| compound | space group | theory | result |
|---|---|---|---|
| Sc2HfGe2 | P4/mbm | DFT (r2SCAN) | Sc 3d contribution to N(E$_{F}$) in states per eV per Sc atom 0.77; Hf 5d contribution to N(E$_{F}$) in states per eV per Hf atom 1.65; Ge 4s contribution to N(E$_{F}$) in states per eV per Ge atom 0.015; Ge 4p contribution to N(E$_{F}$) in states per eV per Ge atom 0.29 |
| C12H12CdI2N2 | C2/c | r2SCAN+rVV10 | ΔE(VB1–VB2) 0.00 eV |
| PbGaBrCl$_{2}$ | P2$_{1}$/m | r2SCAN+rVV10 | principal EFG component V$_{zz}$ at the Br site -6.19 ×10²¹ V/m²; EFG asymmetry parameter η at the Br site 0.10; abs(C$_{Q}$) for Br 46.2 MHz; highest nuclear quadrupole resonance frequency of bromine 23.1 MHz |
| CsRbCdGe | Amm2 | hybrid DFT (HSE06) | calculated E$_{gap}$ 0.5 eV |
| TaNi$_{2}$TeSe$_{2}$ | P2$_{1}$/m | r2SCAN+rVV10 | mean Bader effective charge Q$_{B}$ of Ni -0.01 e; mean Bader effective charge Q$_{B}$ of Ta 1.56 e; mean Bader effective charge Q$_{B}$ of Te -0.30 e; mean Bader effective charge Q$_{B}$ of Se -0.62 e |
| CaFe$_{2}$(PO$_{4}$)$_{2}$ | C2/c | r2SCAN+U | principal EFG component V$_{zz}$ at the Ca site 1.96 ×10²¹ V/m²; EFG asymmetry parameter η at the Ca site 0.80; abs(C$_{Q}$) for Ca 1.93 MHz; highest nuclear quadrupole resonance frequency of calcium 0.386 MHz |
| WMoO6 | R3m | hybrid DFT (HSE06) | calculated E$_{gap}$ 3.3 eV |
| Sr$_{5}$Ga$_{2}$As | I4/mcm | DFT (r2SCAN) | abs(C$_{Q}$) for As 18.6 MHz; highest nuclear quadrupole resonance frequency of arsenic 9.28 MHz |
| NbV$_{2}$Ga$_{3}$ | Cmmm | DFT (r2SCAN) | magnetization M 0.0 μ_B/atom |
| Mn$_{3}$Ga$_{4}$ | C2/m | DFT (r2SCAN) | mean Bader effective charge Q$_{B}$ of Mn 0.26 e; mean Bader effective charge Q$_{B}$ of Ga -0.20 e |
| SrCaGaAl | Amm2 | DFT (r2SCAN) | volume-normalized absorption cross section of a small nanosphere in water (400–700 nm) 25 μm²/μm³; volume-normalized absorption cross section of a small nanosphere in water (700–1350 nm) 8.3 μm²/μm³ |
| S | Cc | r2SCAN+rVV10 | mean Bader basin volume V$_{Bader}$ of S 26.9 Å^3 |
| CsUOSe$_{2}$ | P2$_{1}$/m | hybrid DFT (HSE06) | calculated E$_{g}$^dir 2.64 eV |
| Ca$_{2}$Rh$_{5}$B$_{4}$ | Fmmm | DFT (r2SCAN) | Rh 4d PDOS per atom integrated over occupied states 8.3; barycentre of the filled part of the Rh 4d band referenced to the Fermi energy -3.13 eV; B 2p PDOS per atom integrated over occupied states 2.4; barycentre of the filled part of the B 2p band referenced to the Fermi energy -3.83 eV |
| LiMn$_{5}$Br$_{12}$ | C2/m | r2SCAN+U+rVV10 | magnetization M 1.3 μ_B/atom |
| MnP-type NiSi | Pnma | DFT (r2SCAN) | principal EFG component V$_{zz}$ at the Ni site -1.23 ×10²¹ V/m²; EFG asymmetry parameter η at the Ni site 0.31; abs(C$_{Q}$) for Ni 4.81 MHz; highest nuclear quadrupole resonance frequency of nickel 2.44 MHz; principal EFG component V$_{zz}$ at the Si site 2.04 ×10²¹ V/m²; EFG asymmetry parameter η at the Si site 0.88 |